{"formula": "CuYTe2", "sg": "R3m", "xc": "DFT (LDA)", "heat of formation [eV per atom]": -0.6}
{"formula": "TaHfC2", "sg": "R3m", "xc": "DFT (r2SCAN)", "heat of formation [eV per atom]": -0.7}
{"formula": "YbNi2Si2", "sg": "I4/mmm", "xc": "DFT (PBEsol)", "heat of formation [eV per atom]": -0.8}
{"formula": "Zr3Sc3Ru2Pd4", "sg": "I4/mmm", "xc": "DFT (PBEsol)", "heat of formation [eV per atom]": -0.7}
{"formula": "Ra3Sr2CaSe3Te3", "sg": "Cm", "xc": "DFT (PBEsol)", "heat of formation [eV per atom]": -1.8}
{"formula": "K2CaHfS4", "sg": "P2/m", "xc": "r2SCAN+D3(BJ)-ATM", "heat of formation [eV per atom]": -2.0}
{"formula": "MgThBr6", "sg": "P-31m", "xc": "r2SCAN+rVV10", "remark": "doubtful: it includes the strain energy of another functional's geometry", "heat of formation [eV per atom]": -2.0}
{"formula": "In2GaBSb4", "sg": "Pmm2", "xc": "r2SCAN+SOC", "heat of formation [eV per atom]": 0.0}
{"formula": "TaCuGe2", "sg": "P4/mmm", "xc": "DFT (r2SCAN)", "heat of formation [eV per atom]": 0.1}
{"formula": "AuCoS2", "sg": "P63/mmc", "xc": "DFT (r2SCAN)", "heat of formation [eV per atom]": -0.5}
{"formula": "HfNi4Pt", "sg": "F-43m", "xc": "hybrid DFT (HSE06)", "heat of formation [eV per atom]": -0.5}
{"formula": "BaCaLa2Rh", "sg": "P4/mmm", "xc": "DFT (r2SCAN)", "heat of formation [eV per atom]": -0.3}